DFT results

Gd3NpO4Br4 in Amm2 | r2SCAN+rVV10 | E_exfol 19.9 meV/Å^2 | energy cost per atom of exfoliating a layer 51 meV per atom | work function difference ΔΦ between the two faces of the monolayer 0.08 eV